Computed values

At the a learned potential, on a structure that the potential relaxed and DFT didn't level, Li₃Ga [Cmcm, orthorhombic] shows a MLIP-relaxed volume (no DFT relaxation) of 15.73 Å^3/atom, a MLFF formation energy E_form of the MLFF-optimised structure without DFT re-optimisation of -0.208 eV/atom and a MLIP energy above competing phases (MLIP-relaxed structure, no DFT relaxation) of 18 meV per atom.

According to a learned potential, on a structure that the potential relaxed and DFT didn't, Ba₃Pb₄Zr₂O₇S₄ [I4/mmm, tetragonal] has a MLIP-relaxed volume (no DFT relaxation) of 19.87 Å^3/atom, a MLFF formation energy E_form of the MLFF-optimised structure without DFT re-optimisation of -2.321 eV/atom and a MLIP energy above competing phases (MLIP-relaxed structure, no DFT relaxation) of 54 meV per atom.